## tetradymite-type Bi2SeTe2, hafnium-on-bismuth substitution, 1-in-14 replacement
optB88-vdW results
remark: doubtful: it includes the strain energy of another functional's geometry
substitutional energy: -1.8 eV

## Ti2Ni9Sb (P4/mmm), Pb substituting for Sb, 1 in 4
rev-vdW-DF2 results
remark: doubtful: it includes the strain energy of another functional's geometry
substitutional energy: 1.0 eV